According to DFT (r2SCAN), Ga4AlIn3As4Sb4 [Cm] has a density of 5.220 g/cm³, an avg. NN distance r_NN of 2.596 Å, a lattice parameter a of 14.99 Å, a unit cell dimension b of 8.572 Å, a c of 8.735 Å and a lattice parameter β (conventional cell) of 125.5 °. At the DFT (r2SCAN) level, Ba6Se3S2 [C2] shows a density of 4.411 g/cm³, an avg. NN distance r_NN of 3.239 Å, a lattice parameter a of 8.039 Å, a unit cell dimension b of 13.89 Å, a c of 8.049 Å and a lattice parameter β (conventional cell) of 109.6 °. At the DFT (PBEsol) level, VCr5Mo [P21/m] shows a density of 8.042 g/cm³, an avg. NN distance r_NN of 2.456 Å, a lattice parameter a of 6.285 Å, a unit cell dimension b of 4.077 Å, a c of 7.073 Å and a lattice parameter β (conventional cell) of 112.0 °. At the r2SCAN+D3(BJ) level, ordered Al2Se2.5S0.5 [Cm] shows a density of 3.992 g/cm³, an avg. NN distance r_NN of 2.375 Å, a lattice parameter a of 19.38 Å, a unit cell dimension b of 3.751 Å, a c of 6.120 Å and a lattice parameter β (conventional cell) of 90.74 °. According to DFT (r2SCAN), CrSi2-type VGe2 has a density of 7.535 g/cm³, an avg. NN distance r_NN of 2.584 Å, a lattice parameter a of 4.777 Å, a c of 6.564 Å and a mean nearest-neighbour (NN) distance of germanium for a coordination number of 10 of 2.689 Å. Measurements on VGe2 (P6422) find a = 4.806, c = 6.634 Å (C40 (CrSi2 type), metastable, synthesized at high pressure, X-ray powder diffraction). According to DFT (r2SCAN), TiVNi2Ge4 [I4/mmm] has a density of 7.725 g/cm³, an avg. NN distance r_NN of 2.635 Å, a lattice parameter a of 5.588 Å, a c of 6.977 Å and a mean nearest-neighbour (NN) distance of germanium for a coordination number of 12 of 2.688 Å. According to DFT (r2SCAN), Au8CdInSb6 [Immm] has a density of 11.47 g/cm³, an avg. NN distance r_NN of 2.835 Å, a mean nearest-neighbour (NN) distance of indium for a coordination number of 6 of 2.846 Å and a mean nearest-neighbour (NN) distance of cadmium for a coordination number of 6 of 2.843 Å. According to r2SCAN+D3(BJ), In3GaTeSe2S [Pm] has a density of 5.208 g/cm³, an avg. NN distance r_NN of 2.549 Å, a lattice parameter a of 6.898 Å, a unit cell dimension b of 4.002 Å, a c of 8.751 Å and a lattice parameter β (conventional cell) of 105.1 °. According to r2SCAN+rVV10, Ti2ZrMoSeS7 [Cm] has a density of 3.982 g/cm³, an avg. NN distance r_NN of 2.448 Å, a lattice parameter a of 11.69 Å, a unit cell dimension b of 6.949 Å, a c of 6.018 Å and a lattice parameter β (conventional cell) of 90.28 °. At the rev-vdW-DF2 level, V2Mo2S4Te3Se [Pm] shows a density of 5.914 g/cm³, an avg. NN distance r_NN of 2.478 Å, a lattice parameter a of 5.765 Å, a unit cell dimension b of 3.329 Å, a c of 13.07 Å and a lattice parameter β (conventional cell) of 98.41 °. According to DFT (r2SCAN), V9MoW [Cm] has a density of 8.114 g/cm³, an avg. NN distance r_NN of 2.556 Å, a lattice parameter a of 12.49 Å, a unit cell dimension b of 4.288 Å, a c of 6.526 Å and a lattice parameter β (conventional cell) of 120.1 °. According to DFT (r2SCAN), InAl2GaP3Sb [Pm] has a density of 3.960 g/cm³, an avg. NN distance r_NN of 2.427 Å, a lattice parameter a of 7.025 Å, a unit cell dimension b of 4.068 Å, a c of 7.053 Å and a lattice parameter β (conventional cell) of 109.5 °. At the DFT (PBEsol) level, MnTe4 [P4/mcc] (remark: not the ground state) shows a density of 6.925 g/cm³, a lattice parameter a of 6.309 Å and a mean nearest-neighbour (NN) distance of manganese for a coordination number of 8 of 2.797 Å. According to DFT (r2SCAN), Cu8SiGe [P4/m] has a density of 8.530 g/cm³, an avg. NN distance r_NN of 2.502 Å, a lattice parameter a of 5.680 Å, a c of 3.676 Å, a mean nearest-neighbour (NN) distance of germanium for a coordination number of 12 of 2.583 Å and a mean nearest-neighbour (NN) distance of silicon for a coordination number of 12 of 2.536 Å. At the DFT (PBEsol) level, Li2MgZrSe3S [Pm] shows a density of 4.279 g/cm³, an avg. NN distance r_NN of 2.617 Å, a lattice parameter a of 6.537 Å, a unit cell dimension b of 3.794 Å, a c of 6.595 Å and a lattice parameter β (conventional cell) of 109.1 °. According to DFT (r2SCAN), Ba3Sr2CaO6 [P-62m] has a density of 5.507 g/cm³, an avg. NN distance r_NN of 2.567 Å, a lattice parameter a of 6.286 Å, a c of 6.374 Å, a mean nearest-neighbour (NN) distance of strontium for a coordination number of 6 of 2.604 Å and a mean nearest-neighbour (NN) distance of calcium for a coordination number of 6 of 2.515 Å. At the DFT (r2SCAN) level, Ag2In2SeTe3 [C2] shows a density of 5.798 g/cm³, an avg. NN distance r_NN of 2.703 Å, a lattice parameter a of 14.07 Å, a unit cell dimension b of 6.443 Å, a c of 6.405 Å and a lattice parameter β (conventional cell) of 116.5 °. According to DFT (r2SCAN), HfTi3V6Mo4 [Cm] has a density of 7.936 g/cm³, an avg. NN distance r_NN of 2.582 Å, a lattice parameter a of 12.93 Å, a unit cell dimension b of 4.387 Å, a c of 7.608 Å and a lattice parameter β (conventional cell) of 101.3 °. At the hybrid DFT (HSE06) level, SrPbZr3O8 [Cm] shows a density of 5.699 g/cm³, an avg. NN distance r_NN of 2.127 Å, a lattice parameter a of 12.07 Å, a unit cell dimension b of 6.515 Å, a c of 5.514 Å and a lattice parameter β (conventional cell) of 110.6 °. According to DFT (r2SCAN), Fe6Co2PdPtNi6 [Fmm2] has a density of 9.777 g/cm³, an avg. NN distance r_NN of 2.493 Å, a lattice parameter a of 7.030 Å, a unit cell dimension b of 7.305 Å, a c of 14.64 Å and a mean nearest-neighbour (NN) distance of platinum for a coordination number of 12 of 2.581 Å. At the DFT (r2SCAN) level, Ba4Sr4Cu3AgSb4 [P-43m] shows a density of 5.302 g/cm³, an avg. NN distance r_NN of 3.491 Å, a lattice parameter a of 8.081 Å, a mean nearest-neighbour (NN) distance of silver for a coordination number of 8 of 3.512 Å and a mean nearest-neighbour (NN) distance of copper for a coordination number of 8 of 3.495 Å. According to hybrid DFT (HSE06), Ag2GeTe3 [Cmc21] has a density of 5.893 g/cm³, an avg. NN distance r_NN of 2.645 Å, a lattice parameter a of 13.38 Å, a unit cell dimension b of 7.760 Å, a c of 7.288 Å and a mean nearest-neighbour (NN) distance of germanium for a coordination number of 4 of 2.617 Å. At the hybrid DFT (HSE06) level, Ba4AuPTeS [Pm] shows a density of 5.184 g/cm³, an avg. NN distance r_NN of 3.261 Å, a lattice parameter a of 8.199 Å, a unit cell dimension b of 4.733 Å, a c of 15.74 Å and a lattice parameter β (conventional cell) of 100.8 °. According to DFT (r2SCAN), Ti3Nb3Ge4 [Amm2] has a density of 7.261 g/cm³, an avg. NN distance r_NN of 2.580 Å, a lattice parameter a of 3.509 Å, a unit cell dimension b of 9.612 Å, a c of 9.669 Å and a mean nearest-neighbour (NN) distance of niobium for a coordination number of 4 of 2.675 Å. According to DFT (r2SCAN), La2Au2CuPt3 [Cm] has a density of 13.37 g/cm³, an avg. NN distance r_NN of 2.711 Å, a lattice parameter a of 10.83 Å, a unit cell dimension b of 4.348 Å, a c of 6.963 Å and a lattice parameter β (conventional cell) of 90.64 °. According to DFT (PBEsol), Co4Pd8Ni3Pt [R3m] has a density of 11.67 g/cm³, an avg. NN distance r_NN of 2.530 Å, a lattice parameter a of 5.304 Å, a c of 25.55 Å, a mean nearest-neighbour (NN) distance of nickel for a coordination number of 12 of 2.600 Å and a mean nearest-neighbour (NN) distance of platinum for a coordination number of 12 of 2.627 Å. At the hybrid DFT (HSE06) level, Ba2SnSiS6 [C2] shows a density of 3.704 g/cm³, an avg. NN distance r_NN of 2.406 Å, a lattice parameter a of 12.02 Å, a unit cell dimension b of 9.324 Å, a c of 4.914 Å and a lattice parameter β (conventional cell) of 92.37 °. According to DFT (r2SCAN), ordered BaSn0.75Ge2.25 [Cm] has a density of 6.071 g/cm³, an avg. NN distance r_NN of 2.825 Å, a lattice parameter a of 11.54 Å, a unit cell dimension b of 11.36 Å, a c of 8.603 Å and a lattice parameter β (conventional cell) of 130.8 °. At the hybrid DFT (HSE06) level, Zn2SiGeP4 [I-4] shows a density of 3.764 g/cm³, an avg. NN distance r_NN of 2.296 Å, a lattice parameter a of 5.439 Å, a c of 10.60 Å, a mean nearest-neighbour (NN) distance of silicon for a coordination number of 4 of 2.256 Å and a mean nearest-neighbour (NN) distance of germanium for a coordination number of 4 of 2.330 Å. At the DFT (r2SCAN) level, La2Cu4GeSbP2 [I212121] shows a density of 7.137 g/cm³, an avg. NN distance r_NN of 2.578 Å, a lattice parameter a of 6.083 Å, a unit cell dimension b of 6.117 Å, a c of 19.72 Å and a mean nearest-neighbour (NN) distance of antimony for a coordination number of 4 of 2.661 Å. At the DFT (r2SCAN) level, TiMo2W3PtAl [P1] shows a density of 13.58 g/cm³, an avg. NN distance r_NN of 2.541 Å, a lattice parameter a of 4.971 Å, a unit cell dimension b of 4.978 Å, a c of 5.007 Å and a mean nearest-neighbour (NN) distance of molybdenum for a coordination number of 14 of 2.898 Å. According to DFT (PBEsol), Ge6TeSe3S2 [P1] has a density of 5.467 g/cm³, an avg. NN distance r_NN of 2.573 Å, a lattice parameter a of 6.777 Å, a unit cell dimension b of 6.805 Å, a c of 6.838 Å and a mean nearest-neighbour (NN) distance of selenium for a coordination number of 6 of 2.808 Å.